* InBiS2 (space group C2/m): r2SCAN+rVV10 mean atomic volume 25.7 A^3/atom